L12 Fe3Ge, Ag incorporated on the Ge sublattice, 12.5% Ag-doped by r²SCAN => density of states within about 0.4 eV of the Fermi level 0.507 states/eV per atom, spin polarisation near the Fermi level -11.65 %, net spin moment of the cell 60.97 μB, largest spin moment on one atom 2.722 μB
VFeIrPt [Pmmm, no. 47] by PBEsol (remark: doubtful) => density of states within about 0.4 eV of the Fermi level 0.796 states/eV per atom, spin polarisation near the Fermi level -34.84 %, largest spin moment on one atom 2.317 μB
Sr2Au3CuGa4 [C222, no. 21] by PBEsol => density of states within about 0.4 eV of the Fermi level 0.459 states/eV per atom
Ir3Co5 [I4/mmm] by PBEsol => density of states within about 0.4 eV of the Fermi level 1.387 states/eV per atom, spin polarisation near the Fermi level -10.56 %, largest spin moment on one atom 1.662 μB
Zr2NiAl8 [P4/mmm] by TM => density of states within about 0.4 eV of the Fermi level 0.391 states/eV per atom
Ta [Im-3m], Y substituting for Ta, 3.12% Y by r2SCAN+SOC => density of states within about 0.4 eV of the Fermi level 1.291 states/eV per atom
MnAu2Al [P63/mmc, no. 194], neutral Al monovacancy, cell size N_atoms = 32 by HSE06 => density of states within about 0.4 eV of the Fermi level 0.246 states/eV per atom, spin polarisation near the Fermi level -1.27 %, net spin moment of the cell 36.12 μB, largest spin moment on one atom 4.573 μB
ordered Ge2.5Si1.5C3 [P1, no. 1], neutral Ge self-interstitial, cell size N_atoms = 28 by PBEsol => density of states within about 0.4 eV of the Fermi level 0.112 states/eV per atom
Sc3S2 [R-3m, no. 166], neutral S monovacancy, cell size N_atoms = 35 by HISS => density of states within about 0.4 eV of the Fermi level 0.563 states/eV per atom
MgY2In9 [P4/mmm] by PBEsol => density of states within about 0.4 eV of the Fermi level 0.444 states/eV per atom
MnFeIrAl [R3m, no. 160], Co incorporated on the Ir sublattice, 1 out of 8 by PBEsol (remark: doubtful) => density of states within about 0.4 eV of the Fermi level 0.700 states/eV per atom, spin polarisation near the Fermi level -0.68 %, net spin moment of the cell 1.045 μB, largest spin moment on one atom 2.764 μB
NiSi [Pmmn], Co substituting for Si, 12.5% Co by HSE06 => density of states within about 0.4 eV of the Fermi level 0.168 states/eV per atom, spin polarisation near the Fermi level 5.99 %, net spin moment of the cell 1.859 μB, largest spin moment on one atom 1.788 μB
Li2IrI3Br3 [P1] by HSE06+D3(BJ) (remark: doubtful: the cells may be in different spin or electronic states, so their differences needn't come from the stated change) => density of states within about 0.4 eV of the Fermi level 0.283 states/eV per atom, energy of mixing from Li2IrBr6 and Li2IrI6 in the P-31m structure -0.774 meV/atom
KOsOCl4, Cs incorporated on the K sublattice in a sheet, 1 out of 4 by HSE06 => density of states within about 0.4 eV of the Fermi level 0.041 states/eV per atom, spin polarisation near the Fermi level -77.22 %, largest spin moment on one atom 1.279 μB
TiIrGe [P-62c], Ga substituting for Ge, 1 in 12 by SCAN+rVV10 (remark: doubtful: the average over energy may be far from the value at the Fermi level itself, and can even change the other way) => density of states within about 0.4 eV of the Fermi level 0.385 states/eV per atom
CaCu2Sb2O4Se2 [P-1], As substituting for Se, 1 in 8 by BEEF-vdW => density of states within about 0.4 eV of the Fermi level 0.356 states/eV per atom